amorphous Al2O3 film surface with an areal OH density of 7.2/nm², reaction [CH3O3S]* + MoCl5 → Cl* + [CH3O3S]MoCl4 at a full inhibitor layer of methanesulfonic acid (bound by MeSO3H + OH* → CH3SO3* + H2O; 3.6 per nm²), 1.11 nm² cell, gas at 10 Pa | transition-state theory on optB88-vdW//r²SCAN+rVV10 (remark: not checked against measurements; in the adsorbed product the ligand only bridges to the surface; one patch of a glass that a learned potential made; the slab has a lower form; with estimated vibrations) | EA (Arrhenius) for volatile product desorption at 400 °C: 1.46 eV | log10(k_des/s⁻¹) of the gaseous product at 400 °C: 9.8
amorphous HfO2 film surface with an areal OH density of 6.7/nm², reaction [C6H6N]* + Hf(MeCp)2Me2 → Me* + [C6H6N]Hf(MeCp)2Me (Hf(MeCp)2Me2 = dimethylbis(methylcyclopentadienyl)hafnium) at a full inhibitor layer of aniline (bound by aniline + OH* → C6H6N* + H2O; 4.2 per nm²), 1.19 nm² cell, gas at 10 Pa | transition-state theory on ωB97M-V//r²SCAN+rVV10 (remark: not checked against measurements; one patch of a glass that a learned potential made; with estimated vibrations) | EA (Arrhenius) for volatile product desorption at 250 °C: 1.30 eV | log10(k_des/s⁻¹) of the gaseous product at 250 °C: 7.4
a-Si3N4 with 4.3 NH2/nm² and 4.3 NH/nm², reaction N-H* + TaCl5 → N-TaCl4* + HCl, 1.16 nm² cell, gas at 10 Pa | transition-state theory on rev-vdW-DF2//r²SCAN+rVV10 (remark: not checked against measurements; its edge-sharing tetrahedra may be unusually reactive; one patch of a glass that a learned potential made; the adsorbed by-product has given its proton to another atom; the slab has a lower form) | EA (Arrhenius) for volatile product desorption at 250 °C: 0.67 eV | log10(k_des/s⁻¹) of the gaseous product at 250 °C: 9.7
SiOCH, modeled as methylated amorphous SiO2 with 2.8 Si-CH3 and 1.4 OH per nm², reaction OH* + BuPO3H2 → O2P(OH)Bu* + H2O (BuPO3H2 = butylphosphonic acid), 1.45 nm² cell, gas at 10 Pa | transition-state theory on ωB97M-V//r²SCAN+rVV10 (remark: not checked against measurements; one patch of a glass that a learned potential made; the slab may have a lower form) | EA (Arrhenius) for volatile product desorption at 250 °C: 0.39 eV | log10(k_des/s⁻¹) of the gaseous product at 250 °C: 11.5
amorphous TiO2 film surface with an areal OH density of 4.1/nm², reaction C4H9S* + H* → BuSH at a full inhibitor layer of butanethiol (bound by BuSH + OH* → C4H9S* + H2O; 2.7 per nm²), 1.46 nm² cell | transition-state theory on rev-vdW-DF2//r²SCAN+rVV10 (remark: r2SCAN+rVV10 missed its lab check on layers' densities and losses; one patch of a glass that a learned potential made; the reference surface relaxed to a lower form) | EA (Arrhenius) for volatile product desorption at 250 °C: 0.79 eV | log10(k_des/s⁻¹) of the gaseous product at 250 °C: 10.0
TiN(111), with a full layer of O in the places of the next N, and H on one O in three, reaction Mo(CO)6 → Mo(CO)5* + CO, 0.93 nm² cell, gas at 10 Pa | transition-state theory on rev-vdW-DF2//r²SCAN+rVV10 (remark: not checked against measurements) | EA (Arrhenius) for volatile product desorption at 250 °C: 0.21 eV | log10(k_des/s⁻¹) of the gaseous product at 250 °C: 12.5